crystal, space group, case, theory, remark, substitution energy [eV]
GeSi2N4, #6, "sulfur substituting for nitrogen (site 4 of 8), substituted fraction x = 1/16", PBE+D3(BJ), doubtful: it includes the strain energy of another functional's geometry, 4.27
Sn2SiS4, #14, "gold substituting for tin (3-fold site), substituted fraction x = 1/8", SevenNet-l3i5 (machine-learned potential), doubtful: it includes the strain energy of another functional's geometry, 1.64
HfZrN2, #129, "carbon substituting for nitrogen (next to 5 Hf and 1 Zr), substituted fraction x = 1/16", SevenNet-l3i5 (machine-learned potential), -, 1.29
In2GaAlN4, #82, "tin substituting for indium (site 2 of 2), substituted fraction x = 1/8", SevenNet-0+D3(BJ) (machine-learned potential), -, -0.18